Simulation summary

EAM (force field) gives Ag3Cu2 [P4/nmm] an atomic volume of 15.3 Å³/atom.
PET-OMat-S (machine-learned potential) gives InGa5P2As4 [Pm] a heat of formation of -0.32 eV atom⁻¹.
BEEF-vdW gives a P(S) center (site 1 of 6) in WVS3Se [P3m1] (1 out of 18) a substitution energy of 1.74 eV.
TM gives Al7InB2N4As6 [Pm] (remark: doubtful: it includes the strain energy of another functional's geometry) an enthalpy of mixing ΔH_mix from the R3m end members In4BN2As3 and Al4BN2As3 of -29.80 meV per atom.
HISS gives the (001) surface of LiYF4 [I41/a] (10.7 Å film) (remark: doubtful: it includes the strain energy of another functional's geometry) a γ_surf of 0.76 J/m2.
r2SCAN predicts that Ca3RuFe2O9 [P-3m1] has a heat of formation of -2.15 eV atom⁻¹.
PBE0 predicts that Hf4SnS3Se7 [P3m1] has a theoretical largest spacing between adjacent energy levels near the Fermi level of 1.591 eV and a theoretical E_LUMO − E_HOMO of 1.591 eV.
r2SCAN predicts that the (101) face of Pt5Zn [P4/mmm] (10.7 Å thin film) has a work function Φ of 5.03 eV.
r2SCAN+D3(BJ)-ATM gives a Ga(Au) center in AuCu2Zn [I4/mmm] (1 out of 8) a mean density of states in a window of roughly ±0.4 eV centred on E_F of 0.281 states/eV per atom.
r2SCAN+D3(BJ) predicts that a P(S) center (site 1 of 2) in AuAgS4 [P2/c] (1 out of 16) has a theoretical E_LUMO − E_HOMO of 0.000 eV.
PBEsol predicts that a neutral Rb-on-Cs antisite in CsRbTe [P4/nmm] (24-atom cell, from the pure elements) has an E_f of 0.10 eV.
r2SCAN predicts that a C(N) center (next to 2 Nb and 4 Ta) in TaNb2N3 [P2_1/m] (1 out of 12) has a substitution energy of 1.19 eV.
LDA predicts that a Pb(Al) center (4-fold site) in θ-Al2O3 [C2/m] (1 out of 16) has a total magnetization of the cell of 0.960 μB and a largest single-site spin moment (m_max) of 0.252 μB.
PBEsol gives MgV4S8 [F-43m] a largest single-site spin moment (m_max) of 1.310 μB.
r2SCAN predicts that a Ca(Na) center in NaSc2BiO6 [R3] (1 out of 4) has a largest single-site spin moment (m_max) of 0.055 μB.
r2SCAN gives Sn substituting for Ge in Sc4Ge3 [I-43d] (16.7% Sn) a mean density of states in a window of roughly ±0.4 eV centred on E_F of 0.477 states/eV per atom.